First-principles data

Formula; Space group; System; Theory; Result
Ba₈Sb₃P; Amm2, No. 38; -; PET-MAD-S 1.6 (machine-learned potential); highest phonon frequency at q = 0 for the cell used in the calculation 168.2 1/cm
K₂Rb₂SeTe; R3m, No. 160; -; r2SCAN+D3(BJ); highest phonon frequency at q = 0 for the cell used in the calculation 116.9 1/cm
Rb₃TlIn₄Se₄; Cm, No. 8; -; PBEsol; highest phonon frequency at q = 0 for the cell used in the calculation 181.3 1/cm
K2GaCoO4; Pm; on the lattice of K2AuCoO4; HSE06; "highest phonon frequency at q = 0 for the cell used in the calculation 656.3 1/cm; maximum spin magnetic moment on a single atom 1.842 μ_B"
Mg4TeO3; P63mc; -; PBEsol; highest phonon frequency at q = 0 for the cell used in the calculation 519.1 1/cm
NaLiCl₂; Amm2, No. 38; -; r2SCAN; highest phonon frequency at q = 0 for the cell used in the calculation 290.8 1/cm
KAgZn₃S₂O₂; Cm, No. 8; -; HSE06; highest phonon frequency at q = 0 for the cell used in the calculation 559.8 1/cm
In2Ga2AsP3; R3m; -; r2SCAN; "highest phonon frequency at q = 0 for the cell used in the calculation 468.1 1/cm; enthalpy of mixing ΔH_mix from the R3̄m end members InGaP₂ and InGaAs₂ 1.390 meV/atom"
BeHg₃Te₄; I4̄2m, No. 121; -; r2SCAN; highest phonon frequency at q = 0 for the cell used in the calculation 409.4 1/cm
ZnAlBiTe; Cm, No. 8; -; PET-MAD-S 1.6+D3(BJ) (machine-learned potential); highest phonon frequency at q = 0 for the cell used in the calculation 304.7 1/cm
MgCdS₂; Pm, No. 6; -; PBEsol; highest phonon frequency at q = 0 for the cell used in the calculation 393.8 1/cm
CaAuAs; Cmcm, No. 63; -; SevenNet-l3i5 (machine-learned potential); highest phonon frequency at q = 0 for the cell used in the calculation 192.7 1/cm
Zn5CdSe6; P31m; -; PBEsol; "highest phonon frequency at q = 0 for the cell used in the calculation 225.8 1/cm; enthalpy of mixing ΔH_mix from the P63mc end members CdSe and ZnSe 4.368 meV/atom"
Cs2N3I; P4/mbm; -; r2SCAN; highest phonon frequency at q = 0 for the cell used in the calculation 2092 1/cm
Ba₃BPO₃; P6₃/mmc, No. 194; -; r2SCAN; highest phonon frequency at q = 0 for the cell used in the calculation 1202 1/cm
HfTi3Se8; P1; -; r2SCAN; "highest phonon frequency at q = 0 for the cell used in the calculation 275.6 1/cm; enthalpy of mixing ΔH_mix from the P21/c end members HfSe₂ and TiSe₂ 9.652 meV/atom"